Compound & System & Functional & Remark & Activation barrier from the separately adsorbed reactants [eV] \\
\hline
reaction RuCp2* + O* → Ru(cyclo[CCHCHCHCH])(Cp)* + OH* on Ru(10-15) precovered with 8.9 O per nm² & 1.69 nm² surface supercell & r2SCAN+rVV10//rev-vdW-DF2 & the same calculation in rev-vdW-DF2 missed its lab check on clean surfaces' barriers; the layer rearranges into a higher form than its reference, and a lower one may exist; an adsorbate's ring lies on the surface, and has nearly left its metal; the layer rearranges into a lower form than its reference; the layer has a lower arrangement that the search missed; the barrier may be far too high, as the path may not begin at the reactant's lowest pose; the search may have missed a lower arrangement of the layer & 1.92 \\
the reaction Ti(CH3)Cl3* + SiCl3* → Ti(CH3)Cl2* + SiCl4* on Si-terminated C49-TiSi2(021) (axes a < c < b) & - & r2SCAN+rVV10//rev-vdW-DF2 & the same calculation in rev-vdW-DF2 missed its lab check; an adsorbed state has a lower form, perhaps behind a barrier; the path may rise further; only an estimate, as no saddle converged; further bonds break past the saddle & 0.25 \\
elementary step AlH(CH3)2* + NiCl2* → AlH(CH3)2Cl* + NiCl* on Al-terminated Ni2Al3(10-11) & - & RPBE//rev-vdW-DF2 & - & 0.57 \\
reaction Cu(dmap)* + H* → Cu* + Hdmap* on Al/Cu-terminated η2-CuAl(001) (axes b < c < a) & Hdmap: 1-dimethylamino-2-propanol, dmap: 1-dimethylamino-2-propoxide & optB88-vdW//rev-vdW-DF2 & the same calculation in rev-vdW-DF2 missed its lab check; the saddle is only one stage's, and another may be higher; DFT didn't follow the whole path & 2.15 \\
surface reaction HfF(ads) + H(ads) → Hf(ads) + HF(ads) on Hf/N-terminated HfN(100) & - & rev-vdW-DF2 & this method missed its lab check; freeing the products takes more than this barrier; a lower minimum lies just before the saddle; only an estimate, as no saddle converged; a reactant or product has no intact minimum & 2.68 \\
reaction SiN(CH3)2* + H* → HN(CH3)2* + Si* on Sc/Si-terminated ScSi(010) (axes c < a < b) & - & r2SCAN+rVV10//rev-vdW-DF2 & the same calculation in rev-vdW-DF2 missed its lab check; a lower path, on which other bonds change too, may exist & 1.96 \\
the reaction MoI4* + H* → MoI3* + HI* on Mo(110) precovered with 10.7 H per nm² & 1.12 nm² cell & RPBE//rev-vdW-DF2 & it may split as it lands; the barrier may be too high, as the path starts above the reactants' lowest state; close to its periodic image, so may depend on the cell's size; only an estimate, as no saddle converged & 2.31 \\
reaction Rh(cod)(Cp)* + O* → Rh(cyclo[CCHCHCHCH])(cod)* + OH* on Rh(211) precovered with 7.9 O per nm² & 1.78 nm² cell, cod: 1,5-cyclooctadiene & rev-vdW-DF2 & this method missed its lab check on clean surfaces' barriers; the surface itself rearranges; the layer rearranges into a higher form than its reference, and a lower one may exist; an adsorbate's ring lies on the surface, and has nearly left its metal & 0.84 \\
surface reaction RuO3(OH)* + H* ⟶ RuO3* + H2O* on the Al/Ru-terminated RuAl(110) slab & - & RPBE//rev-vdW-DF2 & the saddle is only one stage's, and another may be higher; DFT didn't follow the whole path & 1.30 \\
IrCl3* + Si* → IrCl2* + SiCl* on Ir(111) (7.8 Si/nm² precoverage) & 1.03 nm² surface supercell & RPBE//rev-vdW-DF2 & the surface itself rearranges; a pose with a barely broken bond is lower; an adsorbed state may be short-lived; it may split as it lands; only an estimate, as no saddle converged; the top lies below the separated reactants or products & -0.03 \\
reaction Ni(CH3CH(CH2)CH3)(tmeda)Cl* + H* → Ni(tmeda)Cl* + CH3CH(CH3)CH3* on Al-terminated NiAl(100) & tmeda: tetramethylethylenediamine & RPBE//rev-vdW-DF2 & a lower path, on which other bonds change too, may exist; the barrier may be far too high, as the path may not begin at the reactant's lowest pose; only an estimate, as no saddle converged & 1.59 \\
PtF2* + H* → PtF* + HF* step on the (111) surface of Pt & - & r2SCAN+rVV10//rev-vdW-DF2 & the same calculation in rev-vdW-DF2 missed its lab check; the path may rise further; only an estimate, as no saddle converged & 0.47 \\
reaction hfac* + HI* → Hhfac* + I* on Cu(111) & Hhfac: hexafluoroacetylacetone (enol), hfac: hexafluoroacetylacetonate & r2SCAN+rVV10//rev-vdW-DF2 & the same calculation in rev-vdW-DF2 missed its lab check; the path may rise further; only an estimate, as no saddle converged & 0.05 \\
reaction ZrCp2Cl2* + AlH2* → ZrCp2Cl* + AlH2Cl* on Al-terminated D023-ZrAl3(110) & - & rev-vdW-DF2 & this method missed its lab check; the path may rise further; only an estimate, as no saddle converged & 0.20 \\
reaction Mo(N(CH3)2)4* + H* → Mo(N(CH3)2)3* + HN(CH3)2* on Si-terminated tetragonal MoSi2(112) & - & rev-vdW-DF2 & this method missed its lab check; the surface itself rearranges; the barrier may be far too high, as the path may not begin at the reactant's lowest pose; only an estimate, as no saddle converged; further bonds break past the saddle & 1.69 \\
reaction Ta(NH2)Cp2* + H* → Ta(NH2)(Cp)* + CpH* on N-terminated ε-TaN(10-11) & - & rev-vdW-DF2 & this method missed its lab check; only an estimate, as no saddle converged & 1.75 \\
the reaction Si2H6* + Cl* → SiH3SiH2* + HCl* on Si-terminated tetragonal WSi2(112) precovered with 8.0 Cl per nm² & 1.24 nm² cell & optB88-vdW//rev-vdW-DF2 & the same calculation in rev-vdW-DF2 missed its lab check on clean surfaces' barriers; the surface itself rearranges; the layer rearranges into a lower form than its reference; the layer has a lower arrangement that the search missed; the barrier may be too high, as the path starts above the reactants' lowest state; the layer rearranges into a higher form than its reference, and a lower one may exist; may include a further rebuilding of the surface & 2.29 \\
reaction TiF4* + Al* → TiF3* + AlF* on Al-terminated γ-TiAl(110) precovered with 17.5 Al per nm² & 1.37 nm² surface supercell & r2SCAN+rVV10//rev-vdW-DF2 & the same calculation in rev-vdW-DF2 missed its lab check on clean surfaces' barriers; the barrier may be too low, as DFT didn't follow the whole path; the slab's lower magnetic state isn't used & 1.03 \\
β-Mo2N(001) surface reaction Mo(OH)Cl4(ad) + H(ad) → MoCl4(ad) + H2O(ad) (Mo/N termination) & - & RPBE//rev-vdW-DF2 & only an estimate, as no saddle converged & 1.90 \\
the reaction H2* + Cl* → HCl* + H* on Al/Cu-terminated θ-CuAl2(101) & - & r2SCAN+rVV10//rev-vdW-DF2 & the same calculation in rev-vdW-DF2 missed its lab check & 1.29 \\
the reaction Ni(CH2CHCH2)(Cp)* + O* → Ni(CH2CHCH2)* + cyclo[CH(O)CHCHCHCH]* on Ni(111) & - & r2SCAN+rVV10//rev-vdW-DF2 & the same calculation in rev-vdW-DF2 missed its lab check; its magnetic state may differ from rev-vdW-DF2's; the path may rise further; a lower minimum lies just before the saddle; only an estimate, as no saddle converged & 0.27 \\